* SrIn₂Se₄ [Cccm, #66]: HSE06 hybrid DFT calculated minimum direct energy gap 2.74 eV, calculated energy gap including spin-orbit interaction 2.61 eV
* YMg5Pt6 [P2/m]: r2SCAN meta-GGA interband part of Im ε(ω) at a photon energy of 0.5 eV 70, interband part of Im ε(ω) at a photon energy of 0.75 eV 38, interband part of Im ε(ω) at a photon energy of 1 eV 31, interband part of Im ε(ω) at a photon energy of 1.25 eV 27, interband part of Im ε(ω) at a photon energy of 1.5 eV 26, interband part of Im ε(ω) at a photon energy of 2 eV 18